CdPt5Sb (P4/mmm) | HSE06 | volume 17 Å³ per atom
AlBeInSSe3 (P1) | r²SCAN | static dielectric constant ε_0 9